First-principles data

## the reaction CH3CH2OH* → CH2CH2OH* + H* on Ru(0001) precovered with 1.3 dmbd per nm², 1.59 nm² cell, dmbd: 2,3-dimethylbutadiene
harmonic transition-state theory on optB88-vdW//rev-vdW-DF2 results
remark: the same calculation in rev-vdW-DF2 missed its lab check on clean surfaces' barriers
log10 of the forward rate constant in s⁻¹ (200 °C): 5.4
log10 of the forward rate constant in s⁻¹ (300 °C): 6.5
log10 of the forward rate constant in s⁻¹ (400 °C): 7.4
log10 of the backward rate constant in s⁻¹ (300 °C, per site at unit coverages): 6.9

## surface reaction Ir(CH2CHCH2)(CO)3_ads → Ir(CH2CHCH)(CO)3_ads + H_ads on Ir(211) with 2.2 × 10¹⁴ cm⁻² of preadsorbed CH2CHCH2, periodic surface cell of 1.82 square nanometres
harmonic transition-state theory on RPBE//rev-vdW-DF2 results
remark: it may split as it lands; may be too fast, as any rise to the separated fragments isn't counted
log10 of the forward rate constant in s⁻¹ (200 °C): 7.6
log10 of the forward rate constant in s⁻¹ (300 °C): 8.5
log10 of the forward rate constant in s⁻¹ (400 °C): 9.2

## the reaction H2* → 2 H* on Mo(110) precovered with 1.7 PhMe per nm², 1.75 nm² cell
harmonic transition-state theory on optB88-vdW//rev-vdW-DF2 results
remark: the same calculation in rev-vdW-DF2 missed its lab check on clean surfaces' barriers; the search may have missed a lower arrangement of the layer
log10 of the forward rate constant in s⁻¹ (200 °C): 13.0
log10 of the forward rate constant in s⁻¹ (300 °C): 13.0
log10 of the forward rate constant in s⁻¹ (400 °C): 13.0
log10 of the backward rate constant in s⁻¹ (300 °C, per site at unit coverages): 4.3
log10 of the reaction probability per collision from the gas (300 °C, if the layer doesn't block it): 0.0

## Rh(acac)(ads) + O(ads) → Rh(CH3C(O)CHC(CH2)O)(ads) + OH(ads) on Rh(100), acac: acetylacetonate
harmonic transition-state theory on rev-vdW-DF2 results
remark: this method missed its lab check on barriers
log10 of the forward rate constant in s⁻¹ (200 °C, per site at unit coverages): 2.2
log10 of the forward rate constant in s⁻¹ (300 °C, per site at unit coverages): 4.0
log10 of the forward rate constant in s⁻¹ (400 °C, per site at unit coverages): 5.3
log10 of the backward rate constant in s⁻¹ (300 °C, per site at unit coverages): 0.9